Computed values

Formula; Space group; System; Theory; Result
GeSSe; P3m1; phosphorus replacing sulfur (P_S) (site 1 of 2), dopant: P, 25%; PBE+D3(BJ); "lattice constant c 11.16 Å; mean distance from the doped site to its 3 nearest neighbours 2.409 Å; change in volume per atom -0.583 %"
BiSbTe3; R3m; isolated sheet, 1-layer slab; PBE+D3(BJ); calculated smallest direct gap 1.073 eV